Computed values

With r²SCAN ΔSCF on r²SCAN+rVV10 geometries, we obtain for a surface Ru atom (bonded to 9 Ru, and to C of the adsorbate; level with the adsorbate-free surface's top heavy atom; one of 4 alike) beside reacted Cr(CO)6 (split into C4CrO4 (on Ru) and 2 × CO (on Ru)) on bare Ru(0001) slab (coverage 0.99 per nm²) (remark: its lab check passed, but had no case like this; other products may be lower) a Ru 3d5/2 core-electron binding energy (CEBE) from E$_F$ on a scale anchored to one measured line of 279.60 eV, an E$_B$(Ru 3d5/2) − E$_B$(substrate Ru 3d5/2) of -0.39 eV, an initial-state term of ΔE$_B$(Ru 3d5/2) relative to the substrate line of -0.35 eV and a screening component of the substrate-referenced ruthenium 3d5/2 binding-energy shift of -0.04 eV.